Computed values

HSE06 predicts that Si2ON2 (Pbcn, #60) (temperature: 300) has a lattice thermal conductivity along c at 300 K by the Boltzmann equation in HSE06 of 78.61 W/(m K). HSE06 predicts that Hg2CdZnTe4 (P-42m, #111) has a theoretical least direct gap of 0.85 eV. r²SCAN gives fergusonite NdNbO4 a density of 6.22 g/cm³ and an energy above competing phases of -94 meV/atom. r2SCAN, from the optical spectrum gives LiMoO3 (R3c, #161) a plasma energy of the free electrons of 4.59 eV.